{"formula": "monoclinic LaRhZn11", "sg": "C2/m", "xc": "r²SCAN", "real part of the relative permittivity at 633 nm": -5.6, "dielectric loss factor ε″ at 633 nm wavelength": 23}
{"formula": "tetragonal LaAu2ZnGe", "sg": "I-4m2", "xc": "r²SCAN", "real part of the relative permittivity at 633 nm": -6.2, "dielectric loss factor ε″ at 633 nm wavelength": 22}